Formula; Symmetry; Case; Method; Calculated energy band gap [eV]
Au7Ga2In2; C2/m; (001) biaxial strain, ε_∥ = -1.5%, ε_⊥ = 0; HSE06 hybrid DFT; 0.00